DFT results

formula, space group, case, theory, remark, result
"bare, unpassivated (001) surface of the C54 polymorph of TiSi2", -, "O atom (bonded to 2 Si and Ti of the surface) of reacted Mo(CO)6 (split into C6MoO5 (on Si and Ti) and O (on Si and Ti)), adsorbed at a surface density of 0.64 × 10¹⁴ per cm²", RPBE ΔSCF on r²SCAN+rVV10 geometries, "its lab check passed, but had no case like this; the thin slab distorts; the surface is metastable, as it has a lower form; other products may be lower", "O 1s core-level binding energy (CLBE, Fermi-level reference, aligned to one measured peak) 531.36 eV"
polar orthorhombic (Pca21) Hf0.5Zr0.5O2 with Lu on 6.25% of the cation sites and compensating vacancies on 1.56% of the O sites, -, "(001) film at -2% biaxial strain, one quasi-random Hf15Zr15Lu2O63 cell, uniform polarization reversal with oxygen crossing the cation planes, through Pbcm", r²SCAN+rVV10, -, mean anion displacement relative to the cations 0.697 Å; effective anion charge averaged over the switching path -1.97 e
"alpha-cristobalite SiO2 (101) surface, single silanol coverage 4.9 /nm²", -, "reaction O-Sb(OEt)2* + Se(SiMe3)2 → O-Sb(OEt)(Se(SiMe3))* + SiMe3(OEt) (ligand swap with a co-reactant; following O-H* + Sb(OEt)3 → O-Sb(OEt)2* + EtOH; the grafted Sb is bonded to one O of the surface), lateral cell area of 1.63 nm²", ωB97M-V//r²SCAN+rVV10, not checked against measurements, Ea from the adsorbed state 1.02 eV; energy of the transition state above the separated reactants 0.20 eV; backward barrier from the adsorbed products 0.79 eV
molybdenum, "Im-3m, cubic", "W_Mo + O_i defect complex, cell with 108 lattice sites, defect–defect distance 2.05 Å, 2 bridging host atoms, O 3-fold coordinated to Mo", r²SCAN, not checked against measurements, binding energy (positive for attraction) -0.139 eV
amorphous In-Zn oxide (In:Zn = 1:2), -, "Zn atom (neighbours O at 1.93, 1.97, 2.02 and 2.09 Å; nearest metal Zn at 2.65 Å), defect-free, quenched sample 3", LAK ΔSCF on r²SCAN geometries, not checked against measurements; a learned potential made the glass, Zn 2p BE shift vs. mean Zn BE of the defect-free film 0.14 eV
Al_S defect in a free-standing 1T-HfS2 monolayer, -, -, r²SCAN+rVV10, "a shallow level, mostly set by the cell's size; depends on the cell's size; such values missed their lab check", transition level ε(+/0) measured from the VBM 1.39 eV; transition level ε(+/0) measured down from the CBM 0.24 eV; (+1/0) transition level referenced to vacuum -5.32 eV
amorphous InGaZnO4 with an amorphous SiO2 overlayer (model #2), -, "O atom (bonded to 2 Ga at 1.88 to 1.89 Å, 1 Zn at 2.04 Å and 1 In at 2.21 Å; 2.6 Å from the defect's centre; 2.2 Å into the amorphous InGaZnO4 from the interface) at an O vacancy with added F (charge +1; 4.0 Å into the amorphous InGaZnO4 from the interface) in a stack", HSE06, one small model of the interface; includes a wider rearrangement of the stack; atoms move off their sites, ground-state intrinsic atomic orbital (IAO) charge on the oxygen atom -0.90 e
monoclinic zirconium(IV) oxide, "P21/c, monoclinic", "Hg substituting for Zr, charge -1, spin 1/2, about C1 symmetry, nucleus: Zr with 7 O at 2.06 to 2.29 Å, 2.11 Å from the atom with the most spin", HSE06, this charge is never the stable one; the isotropic part is numerically unsure by about 3 MHz; the isotropic part lacks core polarization, ⁹¹Zr hyperfine interaction tensor eigenvalue closest to zero 6.10 MHz; zirconium-91 principal hyperfine coupling (intermediate in magnitude) 10.3 MHz; zirconium-91 principal hyperfine coupling (largest in magnitude) 10.4 MHz